Calculations on NaAcPb₂S₄ (space group Cccm, orthorhombic) with HSE06 yield a formation energy per atom of -1.26 eV atom⁻¹.

With PBEsol, we obtain for Pt₇Ge₂Si₂ (space group P3m1, trigonal) a formation energy per atom of -0.36 eV atom⁻¹.

With r2SCAN, we obtain for La₄Hf₂O (space group I4/mmm, tetragonal) a formation energy per atom of -0.39 eV atom⁻¹.

With BLYP, we obtain for CrBO₄ (space group I4̄, tetragonal) a formation energy per atom of -2.11 eV atom⁻¹.

Calculations on TiNb₄N₅ (space group C2/m, monoclinic) with PET-OMat-S (machine-learned potential) yield a formation energy per atom of -1.11 eV atom⁻¹.

With PBEsol, we obtain for FeCo₂Ga₃ (space group P4/mmm, tetragonal) a formation energy per atom of -0.28 eV atom⁻¹.

Calculations on YLuP (space group P4/nmm, tetragonal) with r2SCAN yield a formation energy per atom of -1.08 eV atom⁻¹.

Calculations on Bi₂O₂Te (space group I4/mmm, tetragonal) with SCAN+rVV10 yield a formation energy per atom of -0.87 eV atom⁻¹.

With PET-OMat-S (machine-learned potential), we obtain for InGa₂Sc₃N₆ (space group Amm2, orthorhombic) a formation energy per atom of -0.93 eV atom⁻¹.

Calculations on BaYCuTe₂Se (space group Cmc2₁, orthorhombic) with PET-OMat-S (machine-learned potential) yield a formation energy per atom of -1.36 eV atom⁻¹.

With MS2, we obtain for Li₇Pt₂ (space group P3̄1m, trigonal) (remark: doubtful: it includes the strain energy of another functional's geometry) a formation energy per atom of -0.21 eV atom⁻¹.

Calculations on SmCrTeO6 (space group P-31c) with PBE+U yield a formation energy per atom of -2.53 eV atom⁻¹.

Calculations on MnN₂Se₂ (space group P3̄m1, trigonal) with rMS-RPBEl (remark: doubtful: it includes the strain energy of another functional's geometry) yield a formation energy per atom of -0.24 eV atom⁻¹.

With PBEsol, we obtain for Cd₄HgSTe₄ (space group Cm, monoclinic) a formation energy per atom of -0.35 eV atom⁻¹.

Calculations on La₂ScSn₂ (space group Immm, orthorhombic) with r2SCAN yield a formation energy per atom of -0.79 eV atom⁻¹.

Calculations on Cd₂HgZnS₄ (space group P1, triclinic) with PBEsol yield a formation energy per atom of -0.54 eV atom⁻¹.

Calculations on In₂SnF₄ (space group I4/mmm, tetragonal) with r2SCAN+rVV10 yield a formation energy per atom of -2.07 eV atom⁻¹.

With HSE06, we obtain for Hf₂PtNiSi₂ (space group R3m, rhombohedral) (remark: doubtful: it includes the strain energy of another functional's geometry) a formation energy per atom of -1.02 eV atom⁻¹.

Calculations on Hf₂FeIn (space group P4/mmm, tetragonal) with PBEsol yield a formation energy per atom of -0.24 eV atom⁻¹.

With WC, we obtain for Ti₄Au₃ (space group I4/mmm, tetragonal) (remark: doubtful: it includes the strain energy of another functional's geometry) a formation energy per atom of -0.40 eV atom⁻¹.

With r2SCAN+D3(BJ), we obtain for TiNAt (space group Pmmn, orthorhombic) a formation energy per atom of -1.39 eV atom⁻¹.

Calculations on BaBiBS₄ (space group C2/m, monoclinic) with r2SCAN yield a formation energy per atom of -1.12 eV atom⁻¹.

With LDA, we obtain for Cs₃H₂F (space group Cmcm, orthorhombic) (remark: doubtful: it includes the strain energy of another functional's geometry) a formation energy per atom of -1.11 eV atom⁻¹.

With r2SCAN, we obtain for Fe5Co6Ga (space group Immm) a formation energy per atom of -0.25 eV atom⁻¹.